Calculations on MgCdSSe [P3m1] (at 6 GPa) with WC yield a volume of 23.2 Å³ per atom.